Simulation summary

At the DFT-r2SCAN level, Ba26EuGe12O3 (I4/m) (remark: the magnetic order is undecided) shows a max. atomic moment of 6.70 μ_B, a μ_0M_s of 0.05 T and an energy advantage of parallel spin alignment over the best alternative arrangement of 0.0 meV per magnetic atom.

According to derived from HSE06, and from the study of doping limits (r²SCAN+rVV10, against HSE06's band edges), Mg10Sb2Te7 (I-4m2, #119) has an energy difference between the n-type and p-type doping limits of 1.48 eV.